| Crystal | Case | Functional | Remark | Difference of the Sb 3d binding energy from that of gaseous SbH3 (the solid's counted from the valence band maximum of Si0.75Ge0.25, and the gas's from the vacuum level) [eV] |
|---|---|---|---|---|
| HfO₂/SiO₂ dielectric stack on the (001) surface of Si₀.₇₅Ge₀.₂₅ constrained in plane to the Si lattice constant | added Sb atom (bonded to 1 O at 1.96 Å and 2 Ge at 2.63 Å; at the Si0.75Ge0.25/SiO2 interface at the channel's lower face) at a Si dangling bond (backed by two Ge and one O) with Sb in place of the Si (charge 0; at the Si0.75Ge0.25/SiO2 interface at the channel's lower face) in a stack | r2SCAN ΔSCF on HSE06 geometries | atoms' shifts narrowly missed their lab check; one small model of the interface; the alloy is an ordered stand-in | -6.83 |